Simulation summary

r2SCAN+rVV10 run on amorphous HfO2 with 6.7 OH per nm², bis(ethylcyclopentadienyl)ruthenium adsorbed on a full inhibitor layer of bis(dimethylamino)dimethylsilane (bound by SiMe2(NMe2)2 + H* → SiC4H12N* + C2H7N; 1.7 per nm²), less one molecule per cell,, 1.19 nm² cell (remark: one patch of a glass that a learned potential made) finished: shortest distance from the molecule's C to the surface's H = 2.19 Å, height of the precursor's Ru above the undisturbed layer's top heavy atom = -0.8 Å
r2SCAN+rVV10 run on Si0.5Ge0.5(100) with Si–Ge dimers each carrying OH on the Si and H on the Ge, the OH alternating sides along the row, bis(ethylcyclopentadienyl)ruthenium adsorbed, in-plane cell area 1.22 nm² (remark: one random arrangement of the alloy) finished: shortest distance from the molecule's C to the surface's H = 2.09 Å
r2SCAN+rVV10 run on disordered RuO2 layer on Ru(0001), with 3.8 OH per nm² (a model of ruthenium's native oxide), tricarbonyl(trimethylenemethane)ruthenium adsorbed on a full inhibitor layer of acetylacetone (enol) (bound by Hacac + OH* → C5H7O2* + H2O; 2.5 per nm²), less one molecule per cell,, in-plane cell area 1.57 nm² (remark: one patch of a glass that a learned potential made) finished: shortest distance from the molecule's C to the surface's H = 2.35 Å, net Bader charge of the adsorbed molecule = 0.01 e